First-principles data

Calculations on orthorhombic LaNiMnGe₂ (F222, no. 22) with r²SCAN yield a theoretical band gap Eg of 0.00 eV.

With vdW-DF2, we obtain for orthorhombic BeCd₃Te₄ (Amm2, no. 38) a V/N of 35.2 Å3/atom.

With r2SCAN+rVV10, we obtain for triclinic NbWRuNi (P1̄, no. 2) a V/N of 14.2 Å3/atom.

With AM05, we obtain for orthorhombic Mn₂FeNi (Pmm2, no. 25) (pressurized to 2 GPa) an electronic density of states near the Fermi level (within about 0.2 eV) of 1.156 states/eV per atom and a mean Fermi velocity ⟨vF⟩ of 2.190 10⁵ m/s.

With GLLB-SC, we obtain for rhombohedral BaSrTe₂ (R3m, no. 160) an electron effective mass of 0.50 mₑ.

With PET-MAD-S 1.6 (machine-learned potential), we obtain for monoclinic K₂Cd₂SnTe₄ (C2/m, no. 12) an enthalpy of formation of -0.77 eV per atom.

With optB88-vdW, we obtain for rhombohedral Li₂CaMgCl₆ (R3, no. 146) an enthalpy of formation of -2.26 eV per atom.

Calculations on L12 ScIr3 (Pm-3m) with r²SCAN yield a V/N of 15.0 Å3/atom.

Calculations on orthorhombic CdBe₃S₃Se (Pmm2, no. 25) (+3% [100] uniaxial strain) with HSE06 yield a frequency of the lowest Γ-point optical mode (negative values denote imaginary frequencies) of 71.89 cm-1.

Calculations on monoclinic PTeSe (C2/m, no. 12) with HSE06 (remark: doubtful) yield a theoretical direct band gap of 0.696 eV.

With r²SCAN, we obtain for trigonal SnGe₃C₂ (P3m1, no. 156) (under biaxial strain of +0.8% in the (0001) plane) a strain perpendicular to the (0001) plane of -0.283 %.

Calculations on tetragonal Bi₃S₃Se₂ (I4/mmm, no. 139) with SCAN+rVV10 yield an electronic density of states near the Fermi level (within about 0.4 eV) of 0.477 states/eV per atom.

Calculations on monoclinic BaMgB₂O₅ (C2, no. 5) (under biaxial strain of -0.5% in the (100) plane) with r2SCAN+D3(BJ) yield a strain energy of 0.231 meV/atom and an average in-plane stress (tensile positive) of -0.578 GPa.

With HSE06, we obtain for hexagonal ZrTaAs₂ (P6̄m2, no. 187) an electronic density of states near the Fermi level (within about 0.2 eV) of 0.396 states/eV per atom.

With EV93, we obtain for rhombohedral Ti₂Pt₂GeSi (R3m, no. 160) an electron effective mass of 0.56 mₑ.

With LDA, we obtain for tetragonal Cd₂SiS₄ (I4̄2m, no. 121) an enthalpy of formation of -0.72 eV per atom.